Simulation summary

## Ag2CuV2F14 [P21]
r2SCAN+U+rVV10 results
density: 4.49 g/cm³
energy above competing phases: 19 meV/atom